Formula & Method & Result \\
\hline
Cu (111) deposited on SrCaSi (100) & r2SCAN+rVV10 & shortest interatomic distance across the interface 2.50 Å; interface dipole 2.72 eV \\
AuSn₄ (010) deposited on BP (100) & r2SCAN+rVV10 & shortest interatomic distance across the interface 2.26 Å; interface dipole -1.30 eV \\
Pm-3m Cu3Au(110) on F-43m GaN(110) & r2SCAN+rVV10 & shortest interatomic distance across the interface 1.97 Å; interface dipole -0.252 eV \\
Cu (100) deposited on Y₂Ge₂O₇ (001) & r2SCAN+rVV10 & shortest interatomic distance across the interface 2.06 Å \\
NiSb (10-10) deposited on BaCu₂Se₂ (001) & r2SCAN+rVV10 & shortest interatomic distance across the interface 2.41 Å \\
SiO₂ (001) (P4₁2₁2) deposited on Sc₄C₃ (100) & r2SCAN+rVV10 & shortest interatomic distance across the interface 1.79 Å \\
ScB₁₂ (110) deposited on GeS (001) & r2SCAN+rVV10 & shortest interatomic distance across the interface 1.86 Å; interface dipole 1.10 eV \\
Pmmn CuTe(001) on I-42d CaGeN2(001) & r2SCAN+rVV10 & shortest interatomic distance across the interface 2.05 Å; interface dipole 0.951 eV \\